DFT results

According to GGA-PBEsol, the band of the O-H stretch of OH bonded to Hf (the 2nd highest in wavenumber of 3 such; one mode per cell) at the reacting site before the step Hf-O-H* + SiH3(NiPr2) → Hf-O-SiH3* + HNiPr2 (earlier: HfCl4 binds at O-H and loses Cl as HCl, then H2O replaces the grafted group's Cl with OH, releasing HCl (three times)) on SiO2(101) (α-cristobalite, 4.9 single silanols/nm²) (1.6 nm² cell) (remark: not checked against measurements; rough, from few k-points) has an IR band intensity per simulation cell (sum over both field directions parallel to the surface) of 140 km/mol.
At the r2SCAN+rVV10 level, the band of the rock of SiH3 bonded to Si (2 modes per cell) at the reacting site after the step SiH4(g) → SiH3* + H* (at an adatom and the nearest rest atom (bare Si and bare Si)) on clean Si(111)-2×2 with adatoms (1.5 nm² cell) (remark: not checked against measurements; this method's intensities are noisy on Si and Ge, and weak ones by twofold or more; the product may have lower forms) shows an absolute IR intensity A per cell (E-field perpendicular to the surface) of 0.5 km/mol.